## wurtzite-structure Al0.75Sc0.25N with 18.8% cation-site occupancy by titanium and 6.25% charge-compensating metal-site vacancies, cell and ions relaxed to zero stress, one Al24Sc12Ti9N48 SQS cell, single ferroelectric domain
r2SCAN+rVV10 results
remark: not checked against measurements
piezoelectric constant e33: 3.55 C/m²
piezoelectric constant e31: -0.56 C/m²
piezoelectric constant e15: -0.11 C/m²
piezoelectric constant e31,f of a clamped film: -3.94 C/m²

## the reaction Cu(acac)2* → Cu(acac)* + acac* on Al-terminated θ-CuAl2(001) precovered with 21.9 Cu per nm², 1.83 nm² cell, acac: acetylacetonate
harmonic transition-state theory on rev-vdW-DF2 results
remark: this method missed its lab check on clean surfaces' barriers; the barrier may be far too high, as the path may not begin at the reactant's lowest pose; the surface itself rearranges; counts from the reactant's rearranged layer; the layer is metastable; may be too fast, as any rise to the separated fragments isn't counted
log10 of the reaction probability per collision from the gas (300 °C): 0.0

## Cu(111) (clean surface), reaction RuO4 → RuO4* (between the inhibitors) at a full inhibitor layer of benzenethiol (bound by PhSH → C6H5S* + ½ H2; 5.4 per nm²), less one molecule per cell,, slab cell with a surface area of 1.48 nm²
r2SCAN+rVV10 results
remark: not checked against measurements; the inhibitors move aside, over an unknown barrier; the top may be a constrained point on the way into the layer
transition-state energy (relative to the separated reactants): -0.26 eV

## amorphous SiO2 surface with OH at an areal density of 4.1 nm⁻², Cl atom (in Cl3Hf; bonded to Hf; one of 3 alike) of the adsorbed product of the step O-H* + HfCl4 → O-HfCl3* + HCl, coverage 0.69 × 10¹⁴ cm⁻²
PBEsol ΔSCF on r2SCAN+rVV10 geometries results
remark: its lab check passed, but had no case like this; one small patch, and a learned potential made the glass; the surface is metastable, as it has a lower form; the product may have lower forms
core-level Cl 2p3/2 binding energy (from the vacuum level of the adsorbate-free surface, calibrated to one measured line): 204.91 eV

## oxygen vacancy (V_O) close to the interface between amorphous HfO2 and amorphous SiO2, site in the amorphous SiO2 film, 3.1 Å off interface 1, CN = 2 (Si)
HSE06 results
remark: one site in one model
net spin moment (charge state +1): 1 μB
shortest distance across the vacancy, Si-Si (charge state +1): 4.35 Å
largest Hirshfeld spin of one atom, on Si (charge state +1): 0.67 μB

## first intermediate in the aqueous cleavage of the Si-N bond of Si(NH2)3-NHSi(CH3)3 (a cluster model of SiCN) by acid hydrolysis with H3O⁺, 3 further explicit waters, etchant at 1 mol/L, associative path; at this point: adduct
ωB97M-V/SMD//B3LYP-D4 results
Si-N Wiberg bond order (bond to the leaving group): 0.72
intrinsic atomic orbital charge on the central Si: 1.71 e
intrinsic atomic orbital charge on the leaving N: -1.16 e
Si-O Wiberg bond order (new bond): 0.39

## the gas-phase dissociation GeCl3(NSi2H6) → GeCl3 + NSi2H6
r2SCAN-D4//ωB97X-D3(BJ) results
remark: not checked against measurements
bond dissociation energy at 0 K: 3.49 eV

## O vacancy near the amorphous SiO2/amorphous InGaZnO4 interface (model 2), d_int = 0.5 Å (in a-InGaZnO4, from interface #2)
r2SCAN results
remark: one site in one model; a metastable level in HSE06; the glass itself may hold the carrier; the same calculation in HSE06 missed its lab check
transition level above valence band of amorphous InGaZnO4 (+1/0): 1.12 eV

## aqueous cleavage of the Si-O bond of SiF3-OSi(CH3)3 (a cluster model of a silylated oxide or low-k film) by acid hydrolysis with H3O⁺, 3 extra explicit H2O, [etchant] = 1 M, associative pathway
r2SCAN-D4/SMD//B3LYP-D4 results
remark: this method missed its lab check; the vibrations don't confirm a saddle
Gibbs energy of the fourth transition state relative to the separated reactants (Si-O breaks, 25 °C): 68.4 kJ/mol

## rhenium–gold neutral-atom pair in isolation, lowest unrestricted SCF solution located
scalar-relativistic r2SCAN results
expectation value of S² (1 Å apart): 6.01
expectation value of S² (1.1 Å apart): 6.01
expectation value of S² (1.2 Å apart): 2.01
expectation value of S² (1.3 Å apart): 2.01
expectation value of S² (1.4 Å apart): 2.02
expectation value of S² (1.5 Å apart): 2.01

## anatase TiO2 with 1 Ti replaced by Zn plus 1 Zn interstitial per 8 f.u., lowest in energy of the arrangements tried, relaxed to σ_ij = 0, P1 space group, ideal anatase frame with a ≤ b, one domain, fixed-strain response at 0 K
r2SCAN+rVV10 with its own Born charges and ε∞ results
remark: this method missed its lab check; the cell is polar, so this may be a frozen ferroelectric's response
static permittivity along a: 43.7
static permittivity along b: 45.5
static permittivity along c: 31.2

## germanium dangling bond with two Ge neighbors and one O neighbor, near the interface between Ge(001) and SiO2, 0.6 Å into the Ge from interface 1, total charge 0, reaction: Ge• + H2O → Ge-OH + H
r2SCAN+rVV10 results
remark: one path at one site in one model; the bonds that change differ from those named; the released atom ends up bonded, not free; not checked against measurements
reverse barrier: 0.26 eV

## gaseous NiH(dmap), name: (1-dimethylamino-2-propoxo)hydridonickel
ωB97X-D3(BJ) results
Hirshfeld charge on the Ni atom: 0.26 e
Hirshfeld charge on the lone H on the central Ni: -0.19 e
Hirshfeld charge on the 1-dimethylamino-2-propoxo ligand: -0.07 e
Hirshfeld spin population on the Ni atom: 1.71
Hirshfeld spin population on the lone H on the central Ni: 0.04
Hirshfeld spin population on the 1-dimethylamino-2-propoxo ligand: 0.25

## an isolated pair of neutral O and Mn atoms, lowest electronic state found, the interaction energy over the bare nuclei's repulsion
scalar-relativistic r2SCAN results
remark: not checked against measurements
screening function (0.125 Å apart): 0.426
screening function (0.15 Å apart): 0.372
screening function (0.2 Å apart): 0.283
screening function (0.25 Å apart): 0.219
screening function (0.3 Å apart): 0.173
screening function (0.35 Å apart): 0.141

## hexagonal TiB2 (titanium diboride) in #191, Ru diffusion by exchange with a vacancy, substitutional on the Ti site, paired with V_Ti
r2SCAN results
Bader charge of Ru (in the lowest state): 0.31 e
magnetic moment of Ru (in the lowest state): 0.0 μB
relaxation volume (in the lowest state): -2.8 Å³
shortest Ru-B distance (in the lowest state): 2.35 Å
shortest Ru-Ti distance (in the lowest state): 3.01 Å

## hydrogen solute at the Σ5 (210)[001] coincidence-site-lattice symmetric tilt boundary in bcc tungsten, energetically preferred site, 0.90 nm² of boundary area per solute atom
r2SCAN results
shortest H-W distance from the solute: 1.97 Å
Bader charge of the H solute: -0.53 e
Voronoi volume of the H solute: 11.4 Å³